IrY3O (space group No. 63)
functional: r²SCAN
volume: 20 A^3/atom